| crystal | space group | theory | remark | result |
|---|---|---|---|---|
| YCuO2(11-20)/PrOBr(001) | - | r2SCAN+rVV10 | - | interfacial work of separation 0.360 J m-2; shortest film–substrate distance 3.05 angstrom; interface dipole 0.0174 eV |
| HfS3(001)/CdBr2(0001) | - | r2SCAN+rVV10 with HSE06 band edges | - | hole barrier from the film into the substrate 1.42 eV; electron barrier from the substrate into the film -0.534 eV |
| ZrTe5(021)/BAs(110) interface | - | r2SCAN+rVV10 with HSE06 band edges | this method failed a lab check: a barrier's change between two metals on one substrate | Ec − EF at the interface 1.22 eV; EF − Ev at the interface 0.538 eV |
| YF3(111)/SnO2(100) | - | r2SCAN+rVV10 | - | interfacial work of separation 1.45 J m-2; shortest film–substrate distance 2.08 angstrom; interface dipole -0.741 eV |
| CoSi/a-ZrO2 | - | r2SCAN meta-GGA | a learned potential made the glass | separated-electrode WF 4.57 eV; unrelaxed work of adhesion 1.49 J m-2 |
| a-AlO1.29N0.14–GaN interface | - | r2SCAN with hybrid band edges | a learned potential made the glass; this method failed a lab check: barrier for electrons | electron injection barrier 2.30 eV |
| Pt2HfSi | Cmcm | r2SCAN meta-GGA | - | D_calc 15.59 g cm⁻³; decomposition energy ΔEd (compound minus competing phases) 12 meV per atom; atomization energy per atom 6.69 eV/atom; total DOS at the Fermi energy 0.34 per eV per atom |
| I-42d CdSiAs2(110) on P4/mmm K2PtCl4(111) | - | r2SCAN+rVV10 | - | interfacial work of separation 0.213 J m-2; shortest film–substrate distance 2.47 angstrom; interface dipole 0.410 eV |
| Ba2PbO4(001)/cubic CdSe(100) | - | r2SCAN+rVV10 with HSE06 band edges | - | hole barrier from the film into the substrate -0.761 eV; electron barrier from the substrate into the film 0.258 eV |
| C2/c LiTa3O8(110) on P-4m2 InGaAs2(100) [zincblende (110)], fit 2 | - | r2SCAN+rVV10 | - | interfacial work of separation 0.588 J m-2; shortest film–substrate distance 1.94 angstrom; interface dipole 1.31 eV |
| Cr2AlC(0001)/SiO2(101) (P41212) | - | r2SCAN+rVV10 | - | shortest film–substrate distance 2.03 angstrom; interface dipole -2.02 eV |
| CaF2(110)/Cu2CdSnS4(001) | - | r2SCAN+rVV10 | - | interfacial work of separation 0.412 J m-2; shortest film–substrate distance 2.21 angstrom; interface dipole -0.957 eV |